Computed values

Calculations on ZrPdSi (P21/m) with DFT (r2SCAN) yield a perceptual lightness L* of 78, an a* value of 0.00, a yellowness (b*) of 3 and a CIELAB chroma C* of 3.
With DFT (r2SCAN), we obtain for K2Mg[B6O7(OH)6]2·4H2O (P-1) a m_n* at 24° to the bc-plane normal of 0.57 m0, a m_e* at 18° from the (010) plane normal of 0.61 m0 and an electron effective mass m_e* at 17° to [10−1] of 0.62 m0.
Calculations on 119Sn Mössbauer spectroscopy of DySnGe (Cmcm) with DFT (r2SCAN) yield a Sn isomer shift δ (vs. CaSnO3 or SnO2) of 2.08 mm/s, a Sn quadrupole splitting of 1.47 mm/s, a Sn-site V_zz of -17.7 ×10²¹ V/m² and an EFG asymmetry (Sn) of 0.14.
With r2SCAN+rVV10, we obtain for Ag3Bi2GeTe6 (C2/m) a size of the Ge NMR quadrupolar coupling C_Q of 3.72 MHz and a Ge NQR frequency ν_NQR (highest line) of 0.620 MHz.
Calculations on TiS (Pnma) with DFT (r2SCAN) yield a minimum Ti–S interatomic distance of 2.41 angstrom.
Calculations on Zr2IrGa8 (P4/mmm) with DFT (r2SCAN) yield an interband ε_2 at 3 eV of 17 and an interband ε_2 at 5 eV of 12.
With DFT (r2SCAN), we obtain for CaAg2Sn (Fm-3m) a real dielectric function ε_1(633 nm) of -0.35 and an imaginary relative permittivity (2nk) at 633 nm of 36.
Calculations on NpOCl (R-3m) with hybrid DFT (HSE06) yield a calculated direct band gap of 2.42 eV.
Calculations on Pd3Cu2Au3 (Immm) with DFT (r2SCAN) yield a Pd 4d PDOS at E_F (states/eV/Pd atom) of 0.26, a Cu 3d PDOS at E_F (states/eV/Cu atom) of 0.096 and an Au 5d PDOS at E_F (states/eV/Au atom) of 0.086.
With DFT (r2SCAN), we obtain for Y2Cu2Ga3 (C2/m) a maximum ρλ over the transport axes of 24.0 ×10⁻¹⁶ Ω m².
With r2SCAN+U shifted to the HSE06 gap, we obtain for CdNiF6 (R-3) an ordinary refractive index at 589 nm of 1.87 and a refractive index along the c axis at 589 nm of 1.90.
Calculations on Ba2FeWO6 (R-3m) with r2SCAN+U yield a formation enthalpy of -2.64 eV/atom.
With r2SCAN+rVV10, we obtain for RbYNiS3 (P21/m) a band center ε_3p − E_VBM of occupied S states of -2.48 eV.
Calculations on Cs2TiGe3O9 (P63/m) with DFT (r2SCAN) yield an electron occupation of the 4p subshell per germanium atom of 1.0, a band center ε_4p − E_VBM of occupied Ge states of -4.02 eV, an electron occupation of the 2p subshell per oxygen atom of 5.0 and a band center ε_2p − E_VBM of occupied O states of -2.09 eV.
Calculations on YAg3Al2 (Cmmm) with DFT (r2SCAN) yield a volume-specific absorption cross-section σ_abs/V of a small sphere in H₂O (400–700 nm) of 18 μm²/μm³ and a volume-specific absorption cross-section σ_abs/V of a small sphere in H₂O (700–1350 nm) of 8.2 μm²/μm³.
Calculations on ordered Mg2In0.5Ga2.5 (P4/mmm) with DFT (r2SCAN) yield an In-site V_zz of 1.41 ×10²¹ V/m², an EFG asymmetry (In) of 0.00, a size of the In NMR quadrupolar coupling C_Q of 26.4 MHz and an In NQR frequency ν_NQR (highest line) of 4.40 MHz.
Calculations on RbAg2PSe4 (I-42m) with r2SCAN+rVV10 yield an electron effective mass m* of 0.19 m0.
With DFT (r2SCAN), we obtain for La3Ag2Ga3 (Cmcm) a DOS at E_F of 0.69 per eV per atom.
With DFT (r2SCAN), we obtain for Nb3CoAl2C (Fd-3m) a Nb-site V_zz of -10.1 ×10²¹ V/m², an EFG asymmetry (Nb) of 0.22, a size of the Nb NMR quadrupolar coupling C_Q of 78.2 MHz, a Nb NQR frequency ν_NQR (highest line) of 13.0 MHz, a Co-site V_zz of -4.68 ×10²¹ V/m² and an EFG asymmetry (Co) of 0.00.
With r2SCAN+rVV10, we obtain for AuIrTe2 (R-3m) a mean atomic volume of 26.8 A^3/atom.
Calculations on Ba2CaBiO6 (R-3) with DFT (r2SCAN) yield an electron occupation of the 5p subshell per barium atom of 5.9, a normalized first moment of the occupied Ba 5p projected density of states about E_F of -10.44 eV, an electron occupation of the 6s subshell per bismuth atom of 0.9, a normalized first moment of the occupied Bi 6s projected density of states about E_F of -7.91 eV, an electron occupation of the 6p subshell per bismuth atom of 1.1 and a normalized first moment of the occupied Bi 6p projected density of states about E_F of -3.32 eV.
With r2SCAN+rVV10, we obtain for CaAl2(NH2)8 (Pc) an in-plane electron effective mass of 0.48 m0, an electron density-of-states effective mass of 0.48 m0, an effective density of states for electrons at T = 300 K of 8.4e+18 cm^-3, a spacing of the two lowest CBs of 0.89 eV, a hole effective mass m_p* of 3.9 m0 and an in-plane hole effective mass m*_h,∥ of 2.7 m0.
With r2SCAN shifted to the HSE06 gap, we obtain for NbO(PO4) (Pnma) a static index of refraction (electronic only) of 1.89, an electronic dielectric constant of 3.57, a RI at 589 nm of 1.93, a long-wavelength birefringence of 0.152, a birefringence Δn at 589 nm of 0.165 and an Abbe number V_d of 29.
With DFT (r2SCAN), we obtain for pyrochlore Tm2Ru2O7 a Ru-site V_zz of -14.8 ×10²¹ V/m², an EFG asymmetry (Ru) of 0.05, a size of the Ru NMR quadrupolar coupling C_Q of 164 MHz and a Ru NQR frequency ν_NQR (highest line) of 49.3 MHz.
With r2SCAN+rVV10, we obtain for Ho2Sb5 (P21/m) a Sb–Sb nearest-neighbor distance of 2.83 angstrom and a minimum Ho–Sb interatomic distance of 3.08 angstrom.
Calculations on C12H30IN6NaO6 (R-3) with r2SCAN+rVV10 yield a formation enthalpy of -0.43 eV/atom.
Calculations on Cs2PuO5 (P4/mmm) with r2SCAN+rVV10 shifted to the HSE06 gap yield a calculated blueshift of the absorption onset from the bandgap of 0.11 eV, a direct-transition absorption onset at α = 10 × 10⁴ cm⁻¹ of 3.44 eV, an optical absorption coefficient for vertical transitions at a wavelength of 589 nm of 0.00 per μm and a photovoltaic efficiency limit of a 0.5 μm film from direct optical transitions of 8.1 %.
With DFT (r2SCAN), we obtain for Co2NiAl (I-4m2) a site-projected magnetic moment of Ni of 0.54 μ_B and a site-projected magnetic moment of Al of -0.04 μ_B.
Calculations on YSc11 (P6/mmm) with DFT (r2SCAN) yield a Sc–Sc nearest-neighbor distance of 3.04 angstrom and an Y–Y nearest-neighbor distance of 3.24 angstrom.
Calculations on AcPdP (P-6m2) with DFT (r2SCAN) yield a formation enthalpy of -1.37 eV/atom.
With DFT (r2SCAN), we obtain for Ba2InSn6 (P-3m1) a real dielectric function ε_1(633 nm) of -3.5 and an imaginary relative permittivity (2nk) at 633 nm of 20.
With r2SCAN+rVV10, we obtain for Tl2TaCl4F2 (C2/m) a splitting between the top valence band and the next same-spin band of 2.51 eV.